{"formula": "Pd6GeSb2", "sg": "P-62m", "xc": "DFT (r2SCAN)", "unscreened plasma energy of free electrons [eV]": 4.26, "least unscreened plasma energy over polarisations [eV]": 4.17, "lowest plasmon [eV]": 15.78, "plasmonic quality −ε1/ε2 at 633 nm": 0.15, "sunlight absorbed by an opaque piece [%]": 41, "daylight through a 10 nm film [%]": 22}
{"formula": "CaIrPdGe2", "sg": "I-4m2", "xc": "DFT (r2SCAN)", "unscreened plasma energy of free electrons [eV]": 4.25, "least unscreened plasma energy over polarisations [eV]": 4.08, "lowest plasmon [eV]": 15.20, "plasmonic quality −ε1/ε2 at 633 nm": 0.28, "sunlight absorbed by an opaque piece [%]": 43, "daylight through a 10 nm film [%]": 36}